Q: What does DFT (LDA) give for ScTiSnN (space group P6$_3$mc) (remark: doubtful: it includes the strain energy of another functional's geometry)?
A: The formation energy per atom is -1.56 eV atom⁻¹.

Task: estimate the hybrid DFT (HSE06) result for Y3FeAl3Sn2 (space group P-62m) (remark: doubtful: it includes the strain energy of another functional's geometry).
Answer: formation energy per atom -0.51 eV atom⁻¹

Q: What does hybrid DFT (HSE06) give for Rb$_2$MgZn$_2$Se$_4$ (space group C2/m)?
A: The formation energy per atom is -1.15 eV atom⁻¹.

Task: estimate the SevenNet-l3i5 (machine-learned potential) result for ScMnRh$_2$ (space group Fm-3m).
Answer: formation energy per atom -0.66 eV atom⁻¹

Task: estimate the PET-OMat-S (machine-learned potential) result for Fe9Al8In4 (space group P1).
Answer: formation energy per atom -0.13 eV atom⁻¹

Task: estimate the r2SCAN+rVV10 result for Zr$_8$Pd$_5$Pt$_3$Sn$_2$Ge$_2$Si$_4$ (space group Cm).
Answer: formation energy per atom -0.94 eV atom⁻¹

Task: estimate the PET-MAD-S 1.6 (machine-learned potential) result for K$_4$IBrCl$_2$F$_4$ (space group Amm2).
Answer: formation energy per atom -2.06 eV atom⁻¹

Task: estimate the DFT (LDA) result for Zn2CdHg2Se2Te3 (space group P1).
Answer: formation energy per atom -0.25 eV atom⁻¹

Q: What does DFT (r2SCAN) give for RuCo$_4$Rh$_4$ (space group Cm) (remark: doubtful: it includes the strain energy of another functional's geometry)?
A: The formation energy per atom is 0.11 eV atom⁻¹.

Q: What does DFT (r2SCAN) give for Cu$_3$Ta$_2$O$_8$ (space group P-1) (remark: not the ground state)?
A: The formation energy per atom is -1.98 eV atom⁻¹.

Task: estimate the TM result for NiCuS$_4$ (space group C2/c) (remark: doubtful: it includes the strain energy of another functional's geometry).
Answer: formation energy per atom -0.13 eV atom⁻¹

Task: estimate the BEEF-vdW result for MoMn$_2$Ga (space group Fm-3m) (remark: doubtful: it includes the strain energy of another functional's geometry).
Answer: formation energy per atom 0.01 eV atom⁻¹